Simulation summary

cubic Cs4Ta3NbO12 in Im-3m, no. 229 by r2SCAN => mean electron mass 0.43 electron masses
tetragonal SrNiPb3 in I4mm, no. 107 by r2SCAN => energy of formation -0.31 eV per atom
tetragonal PbB2Se4 in I422, no. 97 by r2SCAN (remark: doubtful) => mean electron mass 0.40 electron masses
VCuSn2 in P4/mmm by r2SCAN (remark: not the ground state; doubtful) => density of states within about 0.2 eV of the Fermi level 0.791 states/eV per atom, mean Fermi velocity 4.364 10⁵ m/s, shear modulus (Hill average) 21.21 GPa, Young's modulus (Hill average) 59.63 GPa, elastic constant C11 138.6 GPa, elastic constant C12 73.42 GPa